{"compound": "Mn2NiPt9", "space_group": "P-3m1", "method": "PBEsol+DMFT", "largest paramagnetic-state d-shell local moment at long times [μB]": 3.896, "largest equal-time local magnetic moment of any d shell [μB]": 4.011}
{"compound": "VRuCo2", "space_group": "P4/mmm", "method": "PBEsol+DMFT", "largest paramagnetic-state d-shell local moment at long times [μB]": 0.255, "largest equal-time local magnetic moment of any d shell [μB]": 1.831, "mass enhancement factor": 1.411}
{"compound": "rhombohedral Cr2CP2", "space_group": "R-3m, #166", "method": "PBEsol+DMFT", "largest paramagnetic-state d-shell local moment at long times [μB]": 0.442, "largest equal-time local magnetic moment of any d shell [μB]": 1.960, "mass enhancement factor": 1.386}
{"compound": "hexagonal ZrNiP", "space_group": "P-6m2, #187", "method": "PBEsol+DMFT", "largest paramagnetic-state d-shell local moment at long times [μB]": 0.052, "largest equal-time local magnetic moment of any d shell [μB]": 0.988, "mass enhancement factor": 1.076}
{"compound": "B2 TiRu", "space_group": "Pm-3m, #221", "system": "-4.5% axial strain in the [111] direction", "method": "PBEsol+DMFT", "largest paramagnetic-state d-shell local moment at long times [μB]": 0.045, "largest equal-time local magnetic moment of any d shell [μB]": 1.557, "mass enhancement factor": 1.114}
{"compound": "CrRh2Sn", "space_group": "I4/mmm", "system": "+1% uniaxial strain along [110]", "method": "PBEsol+DMFT", "largest paramagnetic-state d-shell local moment at long times [μB]": 3.553, "largest equal-time local magnetic moment of any d shell [μB]": 3.780}
{"compound": "tetragonal RuAl2", "space_group": "I4/mmm, #139", "method": "PBEsol+DMFT", "largest paramagnetic-state d-shell local moment at long times [μB]": 0.074, "largest equal-time local magnetic moment of any d shell [μB]": 1.382, "mass enhancement factor": 1.100}
{"compound": "La2CuNiSb2", "space_group": "P-6m2", "method": "PBEsol+DMFT", "largest paramagnetic-state d-shell local moment at long times [μB]": 0.069, "largest equal-time local magnetic moment of any d shell [μB]": 0.974, "mass enhancement factor": 1.088}
{"compound": "monoclinic NiPtCu2", "space_group": "C2/m, #12", "method": "PBEsol+DMFT", "largest paramagnetic-state d-shell local moment at long times [μB]": 0.390, "largest equal-time local magnetic moment of any d shell [μB]": 1.046, "mass enhancement factor": 2.065}
{"compound": "tetragonal Nb4N5", "space_group": "I4/m, #87", "system": "-0.75% axial strain in the [100] direction", "method": "PBEsol+DMFT", "largest paramagnetic-state d-shell local moment at long times [μB]": 0.038, "largest equal-time local magnetic moment of any d shell [μB]": 1.552, "mass enhancement factor": 1.068}
{"compound": "cubic TiIrCoIn", "space_group": "F-43m, #216", "system": "with the lattice vectors of ScIrCoIn", "method": "PBEsol+DMFT", "largest paramagnetic-state d-shell local moment at long times [μB]": 0.927, "largest equal-time local magnetic moment of any d shell [μB]": 1.601, "mass enhancement factor": 2.819}
{"compound": "NbVCl6", "space_group": "I4/mmm", "method": "PBEsol+DMFT", "remark": "not the ground state", "largest paramagnetic-state d-shell local moment at long times [μB]": 2.859, "largest equal-time local magnetic moment of any d shell [μB]": 2.984}
{"compound": "marcasite-type RuSb2", "space_group": "Pnnm, #58", "method": "PBEsol+DMFT", "largest paramagnetic-state d-shell local moment at long times [μB]": 0.040, "largest equal-time local magnetic moment of any d shell [μB]": 1.408}
{"compound": "K2HfRuO6", "space_group": "Fm-3m", "method": "PBEsol+DMFT", "largest paramagnetic-state d-shell local moment at long times [μB]": 1.137, "largest equal-time local magnetic moment of any d shell [μB]": 1.987, "mass enhancement factor": 1.970}
{"compound": "hexagonal Ti2VC", "space_group": "P6_3/mmc, #194", "method": "PBEsol+DMFT", "largest paramagnetic-state d-shell local moment at long times [μB]": 0.921, "largest equal-time local magnetic moment of any d shell [μB]": 2.248, "mass enhancement factor": 1.529}
{"compound": "monoclinic NbSi2", "space_group": "P2_1/m, #11", "method": "PBEsol+DMFT", "largest paramagnetic-state d-shell local moment at long times [μB]": 0.081, "largest equal-time local magnetic moment of any d shell [μB]": 1.704, "mass enhancement factor": 1.059}
{"compound": "tetragonal Ti3Cu4", "space_group": "I4/mmm, #139", "system": "+2% isotropic strain within the (001) plane", "method": "PBEsol+DMFT", "largest paramagnetic-state d-shell local moment at long times [μB]": 0.359, "largest equal-time local magnetic moment of any d shell [μB]": 1.696, "mass enhancement factor": 1.322}
{"compound": "trigonal WMo2O8", "space_group": "P-3m1, #164", "system": "+3% isotropic strain within the (0001) plane", "method": "PBEsol+DMFT", "largest paramagnetic-state d-shell local moment at long times [μB]": 0.119, "largest equal-time local magnetic moment of any d shell [μB]": 1.592, "mass enhancement factor": 1.081}
{"compound": "HfV2C2", "space_group": "Immm", "method": "PBEsol+DMFT", "largest paramagnetic-state d-shell local moment at long times [μB]": 0.110, "largest equal-time local magnetic moment of any d shell [μB]": 1.746, "mass enhancement factor": 1.155}
{"compound": "hexagonal MoPt3", "space_group": "P6_3/mmc, #194", "method": "PBEsol+DMFT", "largest paramagnetic-state d-shell local moment at long times [μB]": 0.228, "largest equal-time local magnetic moment of any d shell [μB]": 1.801, "mass enhancement factor": 1.122}
{"compound": "cubic RhAsSe", "space_group": "P2_13, #198", "method": "PBEsol+DMFT", "largest paramagnetic-state d-shell local moment at long times [μB]": 0.030, "largest equal-time local magnetic moment of any d shell [μB]": 1.179}
{"compound": "rhombohedral Cu2MoBr6", "space_group": "R-3, #148", "system": "+1.2% isotropic strain within the (0001) plane", "method": "PBEsol+DMFT", "largest paramagnetic-state d-shell local moment at long times [μB]": 2.157, "largest equal-time local magnetic moment of any d shell [μB]": 2.620}
{"compound": "hexagonal Ti2CuPdGa2", "space_group": "P-6m2, #187", "method": "PBEsol+DMFT", "largest paramagnetic-state d-shell local moment at long times [μB]": 0.297, "largest equal-time local magnetic moment of any d shell [μB]": 1.655, "mass enhancement factor": 1.241}
{"compound": "Co4AgRuAl4", "space_group": "P2/m", "method": "PBEsol+DMFT", "largest paramagnetic-state d-shell local moment at long times [μB]": 0.707, "largest equal-time local magnetic moment of any d shell [μB]": 1.547, "mass enhancement factor": 2.037}